Simulation summary

| compound | space group | system | method | result |
|---|---|---|---|---|
| BaSrPdO₂Se | I4/mmm, tetragonal | - | PBEsol+DMFT | largest long-lived d-shell local moment in the paramagnetic state 0.065 Bohr magnetons; largest instantaneous d-electron local moment 0.876 Bohr magnetons; quasiparticle mass enhancement 1.048 |
| Ga4B2N4AsP | Cm | - | PET-MAD-S 1.6+D3(BJ) (machine-learned potential) | compression modulus 176 GPa |
| A15 Nb₃Si | Pm-3n, cubic | - | r2SCAN+D3(BJ)-ATM+SOC | ΔHf -0.43 eV per atom |
| Ba₂MgF₆ | I4/mmm, tetragonal | - | HLE17 | electron effective mass 0.83 m₀ |
| ordered Sc₀.₂₅In₀.₂₅Al₀.₅N | P-4m2, tetragonal | at 5 GPa | BLYP | mean atomic volume 12.8 Å^3/atom |
| SrMg2As2 | I4/mmm | - | PBEsol+D3(BJ) | Hill shear modulus 20.08 GPa; polycrystalline Young's modulus (Hill) 53.19 GPa; elastic constant C11 114.8 GPa; elastic constant C12 18.25 GPa; elastic constant C13 27.06 GPa; elastic constant C33 83.49 GPa |
| CsRbMg₃SiAs₄ | P2, monoclinic | - | LDA | calculated lowest direct bandgap 1.220 eV |
| In2GaAlAsSb3 | Cm | - | PBEsol | Hill shear modulus 26.14 GPa; polycrystalline Young's modulus (Hill) 66.79 GPa; highest Gamma-point phonon wavenumber of the calculated cell 317.5 cm^-1; energy of mixing ΔE_mix (reference states: Ga₃AlAsSb₃ and In₃AlAsSb₃, both in space group Cm) -4.439 meV atom⁻¹; isotropic Poisson ratio (VRH) 0.278; Vickers hardness (empirical model) 3.947 GPa |